First-principles data

HSE06 run on beta-Si3N4, hafnium-on-silicon substitution (Hf_Si), in its lowest form at each charge (remark: the supercell may bias an open shell's anisotropy; not checked against measurements) finished: biaxial strain coefficient of the formation energy ((001) plane, tensile strain positive) in charge state -1, Fermi energy at the valence-band maximum = -269 meV/%, strain derivative of the defect formation energy for uniaxial stress along [100] (tensile strain positive), charge state -1, E_F at the VBM, minimum over defect orientations = -167 meV/%, maximum strain derivative of the defect formation energy over orientations, uniaxial tension along [100], charge state -1, Fermi level at the VBM = -25 meV/%
HSE06 run on hafnium oxide (HfO2) [Pca21, #29], complex formed by a nitrogen-on-oxygen substitution and an aluminum-on-hafnium substitution (N_O–Al_Hf), in its lowest form at each charge (remark: the supercell may bias an open shell's anisotropy; not checked against measurements) finished: biaxial strain coefficient of the formation energy ((001) plane, tensile strain positive) in charge state +3, Fermi energy at the valence-band maximum = -78 meV/%, dE^f/dε under [100] uniaxial tension, charge state +3, E_F = E_V = -61 meV/%
HSE06 run on monoclinic Ga2O3, carbon-on-oxygen substitution (C_O), in its lowest form at each charge (remark: not checked against measurements) finished: biaxial strain coefficient of the formation energy ((001) plane, tensile strain positive) in charge state +4, Fermi energy at the valence-band maximum = -148 meV/%, dE^f/dε under [100] uniaxial tension, charge state +4, E_F = E_V = -51 meV/%
DD-r2SCAN run on InGaZnO4 [P2/m], Li on Zn's site next to Sn on Ga's site, with its cations ordered, in its lowest form at each charge (remark: the supercell may bias an open shell's anisotropy; not checked against measurements) finished: biaxial strain coefficient of the formation energy ((001) plane, tensile strain positive) in charge state +1, Fermi energy at the valence-band maximum = -20 meV/%, dE^f/dε under [100] uniaxial tension, charge state +1, E_F = E_V = -10 meV/%
HSE06 run on bixbyite In2O3 [Ia-3], Al on In's site, in its lowest form at each charge (remark: the supercell may bias an open shell's anisotropy; not checked against measurements) finished: minimum dE_f/dε over defect orientations for biaxial tensile strain in the (001) plane, q = +1, E_F at the VBM = 95 meV/%, biaxial strain coefficient of the defect formation energy ((001) plane, tensile positive), highest value over all orientations, charge state +1, Fermi energy at the valence-band edge = 137 meV/%, strain derivative of the defect formation energy for uniaxial stress along [110] (tensile strain positive), charge state +1, E_F at the VBM, minimum over defect orientations = 20 meV/%, maximum strain derivative of the defect formation energy over orientations, uniaxial tension along [110], charge state +1, Fermi level at the VBM = 72 meV/%
DD-r2SCAN run on hafnium zirconium oxide (HfZrO4) [Pc, #7], sulfur-on-oxygen substitution (S_O), an ordered alloy, in its lowest form at each charge (remark: the supercell may bias an open shell's anisotropy; not checked against measurements) finished: biaxial strain coefficient of the formation energy ((001) plane, tensile strain positive) in charge state -1, Fermi energy at the valence-band maximum = -240 meV/%, dE^f/dε under [100] uniaxial tension, charge state -1, E_F = E_V = -48 meV/%
HSE06 run on low quartz (SiO2), chromium-on-silicon substitution (Cr_Si), in its lowest form at each charge (remark: the supercell may bias an open shell's anisotropy; not checked against measurements) finished: biaxial strain coefficient of the formation energy ((001) plane, tensile strain positive) in charge state -1, Fermi energy at the valence-band maximum = -85 meV/%, strain derivative of the defect formation energy for uniaxial stress along [100] (tensile strain positive), charge state -1, E_F at the VBM, minimum over defect orientations = -58 meV/%, maximum strain derivative of the defect formation energy over orientations, uniaxial tension along [100], charge state -1, Fermi level at the VBM = -6 meV/%
HSE06 run on alpha-quartz GeO2, oxygen–germanium divacancy (V_O–V_Ge), in its lowest form at each charge (remark: the supercell may bias an open shell's anisotropy; not checked against measurements) finished: biaxial strain coefficient of the formation energy ((001) plane, tensile strain positive) in charge state +1, Fermi energy at the valence-band maximum = 114 meV/%, strain derivative of the defect formation energy for uniaxial stress along [100] (tensile strain positive), charge state +1, E_F at the VBM, minimum over defect orientations = -39 meV/%, maximum strain derivative of the defect formation energy over orientations, uniaxial tension along [100], charge state +1, Fermi level at the VBM = 157 meV/%
r2SCAN run on hexagonal La2O3 [P-3m1], Cu on La's site, in its lowest form at each charge (remark: the supercell may bias an open shell's anisotropy; not checked against measurements) finished: biaxial strain coefficient of the formation energy ((001) plane, tensile strain positive) in charge state -1, Fermi energy at the valence-band maximum = -71 meV/%, strain derivative of the defect formation energy for uniaxial stress along [100] (tensile strain positive), charge state -1, E_F at the VBM, minimum over defect orientations = -49 meV/%, maximum strain derivative of the defect formation energy over orientations, uniaxial tension along [100], charge state -1, Fermi level at the VBM = 4 meV/%
HSE06 run on alpha-Al2O3, copper-on-aluminum substitution (Cu_Al), in its lowest form at each charge (remark: the supercell may bias an open shell's anisotropy; not checked against measurements) finished: biaxial strain coefficient of the formation energy ((001) plane, tensile strain positive) in charge state -1, Fermi energy at the valence-band maximum = -223 meV/%, strain derivative of the defect formation energy for uniaxial stress along [100] (tensile strain positive), charge state -1, E_F at the VBM, minimum over defect orientations = -101 meV/%, maximum strain derivative of the defect formation energy over orientations, uniaxial tension along [100], charge state -1, Fermi level at the VBM = -57 meV/%
r2SCAN run on monoclinic ZrO2 [P21/c, #14], complex formed by the oxygen self-interstitial and the oxygen self-interstitial (O_i–O_i), in its lowest form at each charge (remark: the supercell may bias an open shell's anisotropy; not checked against measurements) finished: biaxial strain coefficient of the formation energy ((001) plane, tensile strain positive) in charge state +1, Fermi energy at the valence-band maximum = -78 meV/%, dE^f/dε under [100] uniaxial tension, charge state +1, E_F = E_V = -15 meV/%
HSE06 run on HfSiO4 [I41/amd], Y on Hf's site, in its lowest form at each charge (remark: the supercell may bias an open shell's anisotropy; not checked against measurements) finished: biaxial strain coefficient of the formation energy, (001) plane, tensile strain positive, charge state q = 0 = -159 meV/%, dE_f/dε for uniaxial stress ∥ [100] (ε > 0 in tension, q = 0, min. over orientations) = -79 meV/%, highest slope of formation energy vs. tensile strain among defect orientations, uniaxial stress along [100], charge 0 = -71 meV/%
HSE06 run on anatase TiO2, iron-on-titanium substitution (Fe_Ti), in its lowest form at each charge (remark: the supercell may bias an open shell's anisotropy; not checked against measurements) finished: biaxial strain coefficient of the formation energy, (001) plane, tensile strain positive, charge state q = 0 = -61 meV/%, strain coefficient of the formation energy for uniaxial stress along [100], tension positive, charge state q = 0 = -24 meV/%
DD-r2SCAN run on periclase (MgO), complex formed by the magnesium vacancy and a sodium-on-magnesium substitution (V_Mg–Na_Mg), in its lowest form at each charge (remark: the supercell may bias an open shell's anisotropy; not checked against measurements) finished: minimum dE_f/dε over defect orientations for biaxial tensile strain in the (001) plane, q = +1, E_F at the VBM = -147 meV/%, biaxial strain coefficient of the defect formation energy ((001) plane, tensile positive), highest value over all orientations, charge state +1, Fermi energy at the valence-band edge = -124 meV/%, strain derivative of the defect formation energy for uniaxial stress along [110] (tensile strain positive), charge state +1, E_F at the VBM, minimum over defect orientations = -69 meV/%, maximum strain derivative of the defect formation energy over orientations, uniaxial tension along [110], charge state +1, Fermi level at the VBM = -50 meV/%